Computed values

Compound	Case	Method	Remark	Result
aqueous-phase Si–N bond breaking by HCl in silicon nitride modeled by the SiF$_3$-N(SiH$_3$)$_2$ cluster	3 additional explicit water molecules, 1 M preassociated etchant, associative pathway	PBE0-D3(BJ)/SMD//B3LYP-D4	this method missed its lab check	relative Gibbs energy of the pre-reactive complex (25 °C, separated reactants as zero) 31.1 kJ/mol; ΔG‡(TS1) vs. separated reactants (Si–O formation, 25 °C) 52.5 kJ/mol; Gibbs free energy at 25 °C of adduct intermediate Int1 referenced to the infinitely separated reactants 42.8 kJ/mol; G$_{rel}$ of the 2nd TS (H transfer, 25 °C, reference: reactants at infinite separation) 49.5 kJ/mol; ΔG of the second intermediate vs. separated reactants (adduct, 25 °C) 44.8 kJ/mol; ΔG‡ for H transfer via TS3 measured from the separated reactants at 25 °C 53.5 kJ/mol
Ru monomer at an A step (square microfacet) on Rh(111)	-	transition-state theory on r2SCAN+rVV10 with PBEsol's prefactor	this method missed its lab check on barriers; functionals disagree on its spin; the slab's magnetism may be an artefact	hopping rate per path along the step edge, at its foot, at 25 °C 23 s⁻¹; hopping rate per path along the step edge, at its foot, at 100 °C 4500 s⁻¹; hopping rate per path along the step edge, at its foot, at 250 °C 1.8e+06 s⁻¹; hopping rate per path along the step edge, at its foot, at 400 °C 5.2e+07 s⁻¹